First-principles data

crystal & symmetry & functional & result \\
\hline
nordgauite (MnAl2(PO4)2F2·5H2O) & - & r²SCAN+U & calculated min. direct gap 4.49 eV \\
LaK3O3 & Imma, orthorhombic & HSE & calculated min. direct gap 2.48 eV; bandgap calculated with spin–orbit coupling (SOC) 2.44 eV \\